Calculated properties

[DFT-PBEsol] Pt4Ni4Ge3V5 (Pm, no. 6): heat of formation = -0.3 eV/atom
[PET-OMat-S (machine-learned potential)] NaAg4Sb2 (R-3m): minimum optical phonon frequency ω_min at the Γ point (imaginary modes negative) = 32.56 cm^-1
[DFT-PBE] FeCoB2 (P21/m): mean atomic volume = 8 Å³ per atom
[MACE-MPA-0 (machine-learned potential)] ZnBa2SO6 (Fm-3m, no. 225) (remark: without LO-TO splitting): highest Γ-point phonon frequency = 582 cm^-1
[MACE-MPA-0 (machine-learned potential)] CuAu-ordered In0.5Ga0.5P (P-4m2, no. 115): mean atomic volume = 24 Å³ per atom
[DFT-PBEsol] TaW4Nb3 (Cmmm): mean atomic volume = 16 Å³ per atom
[PBE+D2] Pd2MnSb (Fm-3m, no. 225), lattice parameters set to MnCo2Sb values: D(E) averaged from about 0.2 eV below to about 0.2 eV above EF = 0.425 states/eV per atom, avg. Fermi velocity vF = 5.831 10⁵ m/s, spin polarisation of the electronic states near the Fermi level = -13.18 %, largest single-site spin moment (m_max) = 3.552 Bohr magnetons
[DFT-r2SCAN] MnFeGe2 (P21), +1.6% uniaxial strain along [100]: D(E) averaged from about 0.2 eV below to about 0.2 eV above EF = 0.508 states/eV per atom, spin polarisation of the electronic states near the Fermi level = -5.76 %, largest single-site spin moment (m_max) = 2.744 Bohr magnetons
[DFT-PBEsol] Rb2SeBr6 (Fm-3m, no. 225): mean atomic volume = 32 Å³ per atom
[DFT (LDA)] h-boron nitride (P63/mmc, no. 194), uniaxially strained by -2.4% along [1-100] (remark: doubtful): reciprocal of the direction-averaged inverse hole effective mass = 1.095 m0
[DFT-PBE] TaAl3 (I4/mmm), on the lattice of HfAl3: average nearest-neighbor distance = 2.791 Å, average of the 12 shortest interatomic distances from the Ta site = 2.914 Å
[PW91] ordered In0.5Al0.5Sb (Amm2, no. 38) (remark: doubtful: it relaxed to a cell whose proportions differ from the given one's by over 8%): D(E) averaged from about 0.2 eV below to about 0.2 eV above EF = 0.392 states/eV per atom, avg. Fermi velocity vF = 8.124 10⁵ m/s